{"formula": "cubic gallium monophosphide", "case": "point defect Cu(Ga), charge -1, spin 1/2, about C1 symmetry, nucleus: P with 4 Ga at 2.36 to 2.38 Å, 5.89 Å from the atom with the most spin, mean of 2 alike", "xc": "HSE06", "remark": "the isotropic part lacks core polarization", "eigenvalue of A(³¹P) closest to zero [MHz]": 13.2, "intermediate-magnitude principal value of the ³¹P hyperfine tensor [MHz]": 13.7, "strongest principal phosphorus-31 hyperfine coupling [MHz]": 43.8}